zinc-blende gallium phosphide, P-site Br, substitution level 1/16 | r²SCAN | cell length a 5.489 Å | average nearest-neighbor distance at the 4-coordinate dopant site 2.759 Å | relative change in volume per atom 2.077 %
VPt₂Ni (F222, orthorhombic) | r²SCAN | cell length a 5.268 Å | b-axis lattice constant 5.269 Å | c-axis length 7.762 Å | ρ_calc 15.41 g cm⁻³ | average nearest-neighbor distance 2.634 Å | average distance between V and its 12 nearest neighbours 2.671 Å
TaNb₂Si₂ (P4/mbm, tetragonal) | r²SCAN | cell length a 6.709 Å | c-axis length 3.503 Å | ρ_calc 8.908 g cm⁻³ | average nearest-neighbor distance 2.531 Å | shortest interatomic distance d_min 2.420 Å
γ-molybdenum monocarbide, Mo-site Ni, substitution level 1/18 | r²SCAN | cell length a 2.908 Å | c-axis length 2.805 Å | average nearest-neighbor distance at the 6-coordinate dopant site 2.235 Å | relative change in volume per atom -0.653 %